Computed values

DFT (PBEsol) predicts that hexagonal Ru3Ta4 [P6/mmm, #191] has a near-Fermi-level density of states (DOS, window half-width ≈ 0.2 eV) of 1.470 states/eV per atom, an isotropic shear modulus μ (Hill approximation) of 87.60 GPa, a Hill-averaged Young's modulus of 236.4 GPa, an elastic stiffness c11 of 417.0 GPa, an elastic stiffness c12 of 218.7 GPa and an elastic stiffness c13 of 156.4 GPa.

r2SCAN meta-GGA gives tetragonal HfSnV [I4/mmm, #139] a near-Fermi-level density of states (DOS, window half-width ≈ 0.2 eV) of 0.572 states/eV per atom.

HSE06 hybrid DFT predicts that C54 TiSi2 [Fddd] (+2.4% uniaxial strain along [100], other dimensions held) has a near-Fermi-level density of states (DOS, window half-width ≈ 0.2 eV) of 0.275 states/eV per atom, a total energy per atom referenced to zero strain of 7.915 meV atom⁻¹ and a tension-positive uniaxial stress of 7.499 GPa.

r2SCAN meta-GGA predicts that orthorhombic NbPdWZr [Immm, #71] (-1% uniaxial strain along [010]) has a near-Fermi-level density of states (DOS, window half-width ≈ 0.2 eV) of 0.725 states/eV per atom, a total energy per atom referenced to zero strain of 0.690 meV atom⁻¹ and a tension-positive uniaxial stress of -1.488 GPa.

r2SCAN meta-GGA gives tetragonal AuBa2Ca [P4/mmm, #123] a near-Fermi-level density of states (DOS, window half-width ≈ 0.2 eV) of 1.044 states/eV per atom, a ⟨vF⟩ of 3.369 10⁵ m/s, an orientationally averaged unscreened plasma frequency of 3.159 eV, a Drude ħω_p (ab-plane component) of 3.222 eV, a c-axis Drude plasma frequency of 3.028 eV and a direction-averaged ρλ of 20.18 10⁻¹⁶ Ω m².

OFR2 predicts that monoclinic Cr5Ti [C2/m, #12] has a near-Fermi-level density of states (DOS, window half-width ≈ 0.2 eV) of 0.654 states/eV per atom.

vdW-DF2 predicts that orthorhombic gold(II) fluoride [Cmce, #64] (+2% uniaxial strain along [001], other dimensions held) has a near-Fermi-level density of states (DOS, window half-width ≈ 0.2 eV) of 0.613 states/eV per atom, a total energy per atom referenced to zero strain of 1.369 meV atom⁻¹ and a tension-positive uniaxial stress of 1.464 GPa.

r2SCAN meta-GGA gives tetragonal NiRh2Zn3 [P4/mmm, #123] a near-Fermi-level density of states (DOS, window half-width ≈ 0.2 eV) of 0.430 states/eV per atom, an orientationally averaged unscreened plasma frequency of 5.560 eV, a Drude ħω_p (ab-plane component) of 5.891 eV, a c-axis Drude plasma frequency of 4.831 eV, a direction-averaged ρλ of 10.23 10⁻¹⁶ Ω m² and a ρλ figure of merit for basal-plane transport of 9.062 10⁻¹⁶ Ω m².

WC predicts that tetragonal Cu2PS4 [I-42m, #121] has a near-Fermi-level density of states (DOS, window half-width ≈ 0.2 eV) of 0.843 states/eV per atom.

AM05 gives tetragonal Ag5Al [P4/mmm, #123] (at 1.5 GPa) a near-Fermi-level density of states (DOS, window half-width ≈ 0.2 eV) of 0.283 states/eV per atom.

DFT (PBEsol) predicts that tetragonal Au3LiY4 [P4/mmm, #123] (+2.4% biaxial strain in the (001) plane) has a near-Fermi-level density of states (DOS, window half-width ≈ 0.2 eV) of 0.732 states/eV per atom, a total energy per atom referenced to zero strain of 10.16 meV atom⁻¹ and a ⟨σ∥⟩ (tension positive) of 2.879 GPa.

DFT (PBEsol) predicts that hexagonal molybdenum mononitride [P63/mmc, #194] (-0.75% uniaxial strain along [0001]) has a near-Fermi-level density of states (DOS, window half-width ≈ 0.2 eV) of 0.375 states/eV per atom, a total energy per atom referenced to zero strain of 1.312 meV atom⁻¹ and a tension-positive uniaxial stress of -5.512 GPa.